{"formula": "AgAu", "sg": "P4/mmm, tetragonal", "xc": "LDA", "remark": "doubtful", "incompressibility [GPa]": 167}
{"formula": "KH2P", "sg": "P2_1/m, monoclinic", "xc": "PBE", "incompressibility [GPa]": 11}
{"formula": "In4Ga4SSe7", "sg": "P3m1", "xc": "MACE-MPA-0+D3(BJ) (machine-learned potential)", "incompressibility [GPa]": 33}
{"formula": "Pt2Ni2SiGe3", "sg": "I4mm, tetragonal", "xc": "PET-OMat-S (machine-learned potential)", "incompressibility [GPa]": 139}
{"formula": "Ti3MoAl8", "sg": "Imm2, orthorhombic", "xc": "PET-OMat-S (machine-learned potential)", "incompressibility [GPa]": 112}
{"formula": "SnGeSi2O8", "sg": "Pm, monoclinic", "xc": "MACE-MPA-0+D3(BJ) (machine-learned potential)", "incompressibility [GPa]": 240}
{"formula": "ordered Sn0.0625Si0.3125Ge0.625", "sg": "Imm2, orthorhombic", "xc": "PET-OMat-S (machine-learned potential)", "incompressibility [GPa]": 62}
{"formula": "SnGe2Si3N8", "sg": "Pm", "xc": "PET-OMAD-S (machine-learned potential)", "incompressibility [GPa]": 151}
{"formula": "HfNb2VO8", "sg": "P2/m, monoclinic", "xc": "PET-OMat-S (machine-learned potential)", "incompressibility [GPa]": 177}
{"formula": "BaPbSn2O6", "sg": "Fm-3m, cubic", "xc": "MACE-MPA-0 (machine-learned potential)", "incompressibility [GPa]": 127}
{"formula": "Sb4AsPS4", "sg": "Cm, monoclinic", "xc": "PET-OMAD-S (machine-learned potential)", "incompressibility [GPa]": 34}
{"formula": "Li3PSeS3", "sg": "Cm, monoclinic", "xc": "PET-OMat-S+D3(BJ) (machine-learned potential)", "incompressibility [GPa]": 37}